α-cristobalite SiO2(101) with 4.9 single silanols per nm², gain peak (mostly the antisymmetric C-H stretch of CH3 bonded to C) in the infrared difference spectrum (after less before, reacting groups only, field normal to the surface, 20 cm-1 line width) of the step O-H* + SiMe3(OEt) → O-SiMe2(OEt)* + CH4, 1.6 nm² cell by r2SCAN+rVV10 (remark: not checked against measurements; the product may have lower forms) -> infrared intensity per cell of a single line as high as the gain peak 16 km/mol
cubic Ni3Si (space group Pm-3m), Rh atom occupying a Si lattice site (Rh_Si) by PBEsol on r2SCAN geometries (remark: not checked against measurements) -> dissolution energy of Rh with elemental bulk Rh and Si as reference states 3.30 eV
Ge-I, C–Bi defect pair (C_Ge–Bi_Ge), trigonal C_3v center with net charge -1, cell parameters taken from experiment by RPBE (remark: the structure may be metastable in r2SCAN; may depend on the cell's size and k-points) -> average C–Ge bond length over 3 bonds to the defect C 2.033 Å
monoclinic HfO2, vacancy–Mg defect pair (V_O–Mg_Hf), at the O site with 3 Hf neighbors (average distance 2.08 Å), spin moment 0 μB in the +2 charge state and 1 μB in the +1 charge state by DD-r2SCAN (remark: one charge is never the lowest (negative U); the carrier changes its orbital on the way; one vibration describes it poorly; from an extrapolated curve; such barriers missed their lab check, and real ones can be far lower) -> Marcus activation energy for electron capture by the defect in charge state +2 0.19 eV
monoclinic ZrO2, F–F defect pair (F_O–F_O), charge +1, spin 1/2, on the O site with 3 Zr at a mean 2.09 Å and the O site with 3 Zr at a mean 2.09 Å, about C1 symmetry, nucleus: Zr with 7 O at 2.05 to 2.25 Å, 3.34 Å from the atom with the most spin by r2SCAN on HSE06 geometries (remark: hardly checked against measurements for such a metal; much of the isotropic part may be the PAW potential's error; the isotropic part is numerically unsure by about 3 MHz; the orbital term is left out, and may be large; the isotropic part lacks core polarization; in a test radical the isotropic part was over 25% off the all-electron value) -> ⁹¹Zr Fermi contact term A_iso -4.37 MHz
gaseous WBr2Cl3 by ωB97X-D3(BJ) -> total dipole moment 0.60 D
diffusion of the interstitial F along the coincidence interface of Si-terminated NiSi2(111) with Ti-terminated TiN(111), matched at 7:12 surface cells, rotated by 10.9°, TiN strained by -2.8% and -2.8% by PBEsol (remark: the same calculation in r2SCAN missed its lab check; an idealized interface) -> barrier height for diffusive migration along [-101] 1.75 eV, barrier height for diffusive migration along [1-21] 1.75 eV, migration barrier along the easiest direction, referenced to bulk 0.59 eV, migration barrier in the easiest direction minus the bulk's, plus the segregation energy -1.50 eV
Ga DB (N_3 back-bonds) with added O, SiO2 on polar GaN, near-interface, 0.7 Å from the SiO2/Ga-face GaN(0001) interface (interface 1), on the GaN side by r2SCAN (remark: one site in one model; shallow levels aren't counted; a lower structure may be missing; the passivant also bonds to other atoms) -> thermodynamically stable charge state for E_F at the GaN valence band maximum 1 e, lowest-energy charge state with the Fermi level at the GaN CBM -1 e
clean Ru(0001) surface, band of the C-H stretch of CH3 bonded to N (the highest in wavenumber of 4 such; 2 modes per cell) at the reacting site after the step Ti(NMe2)4 → Ti(NMe2)3* + NMe2*, cell area 1.0 nm² by rev-vdW-DF2 (remark: such values missed their lab check in r2SCAN+rVV10; the product may have lower forms) -> intensity-weighted band center in the harmonic approximation 3034 1/cm
wurtzite GaN, Mn–In defect pair (Mn_Ga–In_Ga), charge 0, spin 2, about Cs symmetry, nucleus: Ga with 4 N at 1.93 to 1.96 Å, 3.23 Å from the atom with the most spin, mean of 2 alike by r2SCAN on HSE06 geometries -> C_Q(⁶⁹Ga) -6.60 MHz, Voronoi spin population of the atom 0.013 electrons
a-InGaZnO (In:Ga:Zn = 1:3:6), O atom (of a hydroxyl; neighbours Zn at 1.99 Å (which has 4 O), Zn at 2.01 Å (4 O), Zn at 2.04 Å (4 O); H at 0.971 Å; 0.97 Å from the defect) at interstitial H (charge +1; as a hydroxyl; nearest metals Zn at 2.5 Å, Zn at 2.5 Å, Zn at 2.6 Å, Ga at 3.1 Å and In at 3.6 Å) by HSE06 ΔSCF on r2SCAN geometries (remark: a learned potential made the glass; includes a lasting rearrangement of the glass; without the cell's charged background, about 0.2 eV higher per unit of positive charge) -> O 1s binding energy relative to the average for oxygen in the defect-free film 2.12 eV
a Si vacancy near the interface of SiO2 on 4H-SiC(1-100), 2.1 Å into the 4H-SiC from interface 2, at a site bonded to 4 C by r2SCAN (remark: one site in one model; shallow levels aren't counted; the defect moves or rebonds away from this site; includes a wider rearrangement of the stack) -> stable charge state at the VBM of 4H-SiC 2 e, equilibrium defect charge with E_F aligned to the bottom of the conduction band of 4H-SiC -2 e